First-principles data

At the rev-vdW-DF2 level, atomic Cl adsorbed on Ru/Si-terminated CsCl-type RuSi(110) precovered with 8.2 Cl per nm² (A = 0.97 nm²) (remark: the surface itself rearranges; the layer rearranges into a higher form than its reference, and a lower one may exist; the layer has a lower arrangement that the search missed; the search may have missed a lower arrangement of the layer) shows a smallest bond length between Cl of the adsorbate and Si of the surface of 2.20 angstrom and a smallest bond length between Cl of the adsorbate and Ru of the surface of 2.62 angstrom.
According to r2SCAN+rVV10, the reaction Si-O + HCl → Si-Cl + H-O of one molecule with one Si-O bond in Hf2Si2O5N2 in non-crystalline form (at one 1.6 Å bond picked for a low transition state and for a low product, with the attacked Si bonded to 3 O and 1 N, and the leaving O to 1 Si and 1 Hf at an angle of 137° to the bond, before the molecule comes) (remark: a learned potential made the glass) has a QTAIM charge of the attacked Si center of 3.18 e and a net Bader charge on the departing O of -1.48 e.
At the DFT (r2SCAN) level, a Zn atom (bonded to 5 O; 3.83 Å from the defect) at an O vacancy holding one H (charge +1; as H on metal; the missing O was bonded to 2 Ga and 1 Zn; nearest metals Ga at 1.8 Å, Zn at 2.1 Å, Ga at 2.8 Å, Zn at 2.9 Å and Ga at 3.2 Å) in gallium zinc oxide (amorphous, 1 Ga per 1 Zn) (remark: such values missed their lab check; a learned potential made the glass; the sign means little, as η is near 1) shows a ⁶⁷Zn quadrupole coupling constant (C_Q) of -19.4 MHz and an EFG asymmetry parameter η of 0.91.
At the rev-vdW-DF2//r2SCAN+rVV10 level, Hf(NMe2)4 adsorbed on AlN(10-10), with one OH on each top Al and one H on each top N (coverage 1.08 per nm², intact) (remark: not checked against measurements; the surface is metastable, as it has a lower form; at best metastable, as a reacted form is lower in r2SCAN+rVV10) shows an E_ads (negative for stable adsorption) of -1.11 eV.
At the rev-vdW-DF2 level, solid C12H28GeN2O2Se (SMILES CC1(C)C[N+](C)(C)[Ge-]2([Se-])([O]1)[O]C(C)(C)C[N+]2(C)C) (molecular crystal in the P21/c structure, primitive cell of 4 formula units) shows a ρ of 1.545 g/cm3 and a unique-axis lattice constant of 18.267 angstrom.
At the r2SCAN ΔSCF on r2SCAN+rVV10 geometries level, a C atom (in C7H6O; bonded to H and 2 C; one of 5 alike) of reacted benzaldehyde (turned into C8H9O (with CH3 from the slab, on Si)) on amorphous SiO2 with 2.1 OSiMe3 and 2.1 OH per nm² (coverage 0.69 per nm²) (remark: its lab check passed, but had no case like this; one small patch, and a learned potential made the glass; the surface is metastable, as it has a lower form; other products may be lower) shows a C 1s BE (vs. E_vac of the adsorbate-free surface, one-point calibration to experiment) of 289.26 eV.
According to hybrid DFT (HSE06), Ti_{B} in zinc-blende BN (most stable geometry for each charge state) (remark: not checked against measurements) has a defect relaxation volume for q = 0 of 12.1 Å3, a rate of change of formation energy with (001) in-plane biaxial tensile strain at charge 0 of -475 meV/% and a slope of defect formation energy vs. axial tensile strain, uniaxial stress in the [110] direction, q = 0 of -240 meV/%.
According to DFT (r2SCAN), Cl on S's site next to Nb on W's site in 2H-WS2 (P63/mmc) (2H polytype, at the measured lattice, charge 0) (remark: such values missed their lab check, which had only other elements) has an initial-state S 2p core-level binding energy shift relative to the pristine crystal, averaged over 2 atoms at 2.6 Å from the defect center (lower value of 2 inequivalent site types at that distance) of -0.29 eV, an initial-state S 2p core-level binding energy shift relative to the pristine crystal for an atom 2.6 Å from the defect center (higher value of 2 inequivalent site types at that distance) of -0.22 eV, a W 4f ΔBE (initial state, defective minus perfect crystal, 2-atom average at 2.6 Å from the defect center) of 0.18 eV, an initial-state S 2p core-level binding energy shift relative to the pristine crystal, averaged over 2 atoms at 3.4 Å from the defect center (lower value of 2 inequivalent site types at that distance) of -0.29 eV, an initial-state S 2p core-level binding energy shift relative to the pristine crystal for an atom 3.4 Å from the defect center (higher value of 2 inequivalent site types at that distance) of 0.04 eV and a W 4f ΔBE (initial state, defective minus perfect crystal, 2-atom average at 3.4 Å from the defect center) of -0.08 eV.